Formula	Symmetry	Case	Functional	Remark	net reaction energy per atom removed [eV]
α-AlF₃(112̄0)	-	reaction Al* + 3 F* + SiBr4(g) → Al vacancy + AlF2Br(g) + SiFBr3(g) at a top Al atom (originally bonded to 5 F), 1.39 nm² surface cell	rev-vdW-DF2//r2SCAN+rVV10	r2SCAN+rVV10 missed its lab check on which materials etch	3.29
GaF₃(011̄2) surface at a six-coordinate site	-	reaction Ga* + 3 F* + 3 H(Me2amd)(g) → Ga vacancy + Ga(Me2amd)3(g) + 3 HF(g) (Me2amd = N,N'-dimethylacetamidinate) at a top Ga atom (originally bonded to 6 F), 2.01 nm² surface cell	r2SCAN+rVV10	this method missed its lab check on which materials etch	4.74
F-covered monoclinic HfO₂(1̄11), 18.3 F atoms/nm²	-	reaction Hf* + 4 F* + H2(g) → Hf vacancy + HfHF3(g) + HF(g) at a top Hf atom (originally bonded to 6 F; already out on the surface, 6.3 Å from its lattice site), with surface reconstruction, 1.31 nm² surface cell	ωB97M-V//r2SCAN+rVV10	r2SCAN+rVV10 missed its lab check on which materials etch; the surface has many rebuilt forms, and lower ones may exist; the surface is metastable, as it has a lower form	4.59
(100) surface of δ-ZnCl₂	-	reaction Zn* + 2 Cl* + SMe2(g) → Zn vacancy + ZnCl2(SMe2)(g) at a top Zn atom (originally bonded to 4 Cl), 1.82 nm² surface cell	ωB97M-V//r2SCAN+rVV10	not checked against measurements	1.74
(110)-oriented CoF₂ surface	-	reaction Co* + 2 F* + Sn(acac)2(g) → Co vacancy + CoF(acac)(g) + SnF(acac)(g) at a top Co atom (originally bonded to 5 F), 1.25 nm² surface cell	HSE06-D3(BJ)//r2SCAN+rVV10	r2SCAN+rVV10 missed its lab check on which materials etch	3.17
(011̄2)-oriented InF₃ surface	-	reaction In* + 3 F* + 2 Hdmae(g) → In vacancy + InF(dmae)2(g) + 2 HF(g) (dmae = 2-dimethylaminoethoxide) at a top In atom (originally bonded to 6 F), 1.17 nm² surface cell	RPBE//r2SCAN+rVV10	r2SCAN+rVV10 missed its lab check on which materials etch	2.88
(010)-oriented YF₃ surface	-	reaction Y* + 3 F* + 2 SiI4(g) → Y vacancy + YFI2(g) + 2 SiFI3(g) at a top Y atom (originally bonded to 8 F), 1.66 nm² surface cell	rev-vdW-DF2//r2SCAN+rVV10	r2SCAN+rVV10 missed its lab check on which materials etch	4.91
bare bixbyite Sc2O3(111)	-	reaction Sc* + 3 CH3COOH(g) → Sc vacancy holding 3 H + Sc(CH3COO)3(g) at a top Sc atom (originally bonded to 5 O), 1.67 nm² cell	r2SCAN+rVV10	this method missed its lab check on which materials etch	-0.81
bulk LaCl3	P63/m	etch reaction LaCl3(s) + NH3(g) → LaCl2(NH2)(g) + HCl(g)	rev-vdW-DF2//r2SCAN+rVV10	only r2SCAN+rVV10 has a lab check's verdict	4.48
bulk crystalline SnF₄	I4/mmm	etch reaction SnF4(s) + 2 Hacnac(g) → SnF2(acnac)2(g) + 2 HF(g) (acnac = 4-iminopent-2-en-2-olate)	ωB97M-V//r2SCAN+rVV10	only r2SCAN+rVV10 has a lab check's verdict	0.84
amorphous form of ZrF₄	-	reaction Zr* + 4 F* + 4 Al(CH3)3(g) → Zr vacancy + Zr(CH3)4(g) + 4 AlF(CH3)2(g) at a top Zr atom (originally bonded to 6 F), 1.39 nm² surface cell	RPBE//r2SCAN+rVV10	r2SCAN+rVV10 missed its lab check on which materials etch; one site of one small amorphous model	2.87
bulk crystalline PbF₂	Fm-3m	etch reaction PbF2(s) + TMEDA(g) → PbF2(TMEDA)(g) (TMEDA = tetramethylethylenediamine)	ωB97M-V//r2SCAN+rVV10	only r2SCAN+rVV10 has a lab check's verdict	1.11
bulk crystalline CuCl	F-43m	etch reaction CuCl(s) + SMe2(g) → CuCl(SMe2)(g)	HSE06-D3(BJ)//r2SCAN+rVV10	only r2SCAN+rVV10 has a lab check's verdict	0.75
bulk crystalline MnCl₂	R-3m	etch reaction MnCl2(s) + 2 H(Me2amd)(g) → Mn(Me2amd)2(g) + 2 HCl(g) (Me2amd = N,N'-dimethylacetamidinate)	rev-vdW-DF2//r2SCAN+rVV10	only r2SCAN+rVV10 has a lab check's verdict	2.91
fluorinated rutile SnO2(110), with 9.3 F per nm²	-	reaction Sn* + 4 F* + CH3CN(g) → Sn vacancy + SnF4(CH3CN)(g) at a top Sn atom (originally bonded to 5 O and 1 F), 1.29 nm² cell	r2SCAN+rVV10	not checked against measurements; sensitive to the slab's thickness	5.08
amorphous form of HfOF₂	-	reaction Hf* + 4 F* + 2 NH3(g) → Hf vacancy + HfF4(NH3)2(g) at a top Hf atom (originally bonded to 6 F), 1.39 nm² surface cell	rev-vdW-DF2//r2SCAN+rVV10	not checked against measurements; one site of one small amorphous model	0.48
ScF₃(100) surface at a six-coordinate site	-	reaction Sc* + 3 F* + 2 Si(CH3)3(OCH3)(g) → Sc vacancy + ScF(OCH3)2(g) + 2 SiF(CH3)3(g) at a top Sc atom (originally bonded to 6 F), 1.62 nm² surface cell	r2SCAN+rVV10	this method missed its lab check on which materials etch; includes a rearrangement of the surface; the vacancy's form may be peculiar to r2SCAN+rVV10	4.52
(1̄11)-oriented HfF₄ surface	-	reaction Hf* + 4 F* + Ga(NMe2)3(g) → Hf vacancy + HfF3(NMe2)(g) + GaF(NMe2)2(g) at a top Hf atom (originally bonded to 6 F), 1.78 nm² surface cell	ωB97M-V//r2SCAN+rVV10	r2SCAN+rVV10 missed its lab check on which materials etch	3.35
bulk crystalline CuCl₂	C2/m	etch reaction CuCl2(s) + 2 PEt3(g) → CuCl2(PEt3)2(g)	rev-vdW-DF2//r2SCAN+rVV10	only r2SCAN+rVV10 has a lab check's verdict	-1.29
bulk SrF2	Fm-3m	etch reaction SrF2(s) + CH3COOH(g) → SrF(CH3COO)(g) + HF(g)	HSE06-D3(BJ)//r2SCAN+rVV10	only r2SCAN+rVV10 has a lab check's verdict	4.18
bulk NiF2	P42/mnm	etch reaction NiF2(s) + H2(g) → NiHF(g) + HF(g)	ωB97M-V//r2SCAN+rVV10	only r2SCAN+rVV10 has a lab check's verdict; a structure isn't fully relaxed	4.33
bulk AgCl	Fm-3m	etch reaction AgCl(s) + HCOOH(g) → Ag(HCOO)(g) + HCl(g)	r2SCAN+rVV10	-	3.06
bulk crystalline CuI	F-43m	etch reaction CuI(s) + PMe3(g) → CuI(PMe3)(g)	HSE06-D3(BJ)//r2SCAN+rVV10	only r2SCAN+rVV10 has a lab check's verdict	0.62
(110)-oriented ZnF₂ surface	-	reaction Zn* + 2 F* + N2H4(g) → Zn vacancy + ZnF2(N2H4)(g) at a top Zn atom (originally bonded to 5 F), 1.65 nm² surface cell	r2SCAN+rVV10	not checked against measurements	2.92
(100)-oriented HfF₄ surface	-	reaction Hf* + 4 F* + 2 H2O(g) → Hf vacancy + HfF2(OH)2(g) + 2 HF(g) at a top Hf atom (originally bonded to 6 F), 1.52 nm² surface cell	HSE06-D3(BJ)//r2SCAN+rVV10	r2SCAN+rVV10 missed its lab check on which materials etch	4.18
bulk crystalline CoO	Fm-3m	etch reaction CoO(s) + 2 HCl(g) + 2 PMe3(g) → CoCl2(PMe3)2(g) + H2O(g)	rev-vdW-DF2//r2SCAN+rVV10	only r2SCAN+rVV10 has a lab check's verdict; another spin state is close in energy	-2.40